Simulation summary

Crystal  Case  Method  Remark  Energy barrier of the proposed pathway from the isolated adsorbed reactants [eV]
the reaction Ti(NH)I* + H* → Ti(NH)* + HI* on N/Ti-terminated TiN(100)  -  r2SCAN+rVV10//rev-vdW-DF2  the same calculation in rev-vdW-DF2 missed its lab check; no saddle, and the path may rise further; the top lies below the separated reactants or products  2.68
AlI* + H* → Al* + HI* on the Mo(321) surface  -  rev-vdW-DF2  this method missed its lab check; no saddle, and the path may rise further; the top lies below the separated reactants or products  1.84
surface step RhCl(CO)2* + AlI3* → AlClI3* + Rh(CO)2* on the Al/Rh-terminated (110) face of RhAl  -  optB88-vdW//rev-vdW-DF2  the same calculation in rev-vdW-DF2 missed its lab check; close to its periodic image, so may depend on the cell's size; no saddle, as the path falls straight to the products  2.09
the reaction NH3* + F* → NH2* + HF* on Si-terminated IrSi(011) (axes b < a < c)  -  RPBE//rev-vdW-DF2  no saddle was found on the path  1.59
the reaction NH3* + O* → NH2* + OH* on Ru(0001) precovered with 7.9 O per nm²  1.02 nm² cell  RPBE//rev-vdW-DF2  a lower minimum lies just before the saddle; no saddle was found on the path  1.20
the reaction hfac* + CH3OH* → Hhfac* + CH3O* on Rh(111)  Hhfac: hexafluoroacetylacetone (enol), hfac: hexafluoroacetylacetonate  rev-vdW-DF2  this method missed its lab check; a lower minimum lies just before the saddle; no saddle was found on the path  0.11